First-principles data

r2SCAN meta-GGA predicts that the neutral V_Al defect (site 2 of 2) in Sc4Al3N7 (space group C2/m) (calculated in a cell of 42 atoms) has a mean outward shift of the defect site's first shell of neighbours of 0.145 Å and a largest shift of a host atom of 0.196 Å.